r2SCAN+rVV10 predicts that Pt(MeCp)Me3 adsorbed on Si(100)-(2×1), with one Cl on each dimer atom (adsorbed as the whole molecule, 0.85 per square nanometre) has a shortest nonbonded H···Cl distance between adsorbate H and surface Cl of 2.79 angstrom and a largest change in Pt-C bond length on adsorption of 0.014 angstrom.